Calculated properties

SnHf2SSe5 (space group P3m1) by rVV10 -> effective mass of electrons 0.45 m0